Simulation summary

crystal  symmetry  case  functional  remark  calculated largest spacing between adjacent energy levels near the Fermi level [eV]
rhombohedral SrGeF6  R-3, No. 148  neutral copper in an interstitial position, 32-atom cell  DD-r2SCANH  doubtful  7.651